First-principles data

Formula	Symmetry	Functional	Remark	Formation energy from the elements [eV atom⁻¹]
orthorhombic RuB₂	-	SevenNet-l3i5 (machine-learned potential)	-	-0.29
Ca₂Ag₈BiSb	P-4m2	HSE06	-	-0.25
As₂S₃O₂	C2/c	LDA	doubtful: it includes the strain energy of another functional's geometry	-0.37
Pb₄N₂HBr	R-3m	RPA@r2SCAN	-	0.27